First-principles data

one He atom on free-standing monolayer h-BN with a single N vacancy, the relaxed defect's two sides differ, and one is called the upper, in its physisorption well on the upper side by RPBE-D3(0) on r2SCAN+rVV10 geometries → total spin magnetic moment 1 Bohr magnetons